Calculated properties

When BeKBAs2 in I-4m2 is calculated with r2SCAN+rVV10, the volume is 18.1 Å³ per atom.
We ran DFT (r2SCAN) on Nb3Ta2Cs5O10F10 in Cm and found that its shear modulus is 24 GPa and its Young's modulus is 63 GPa.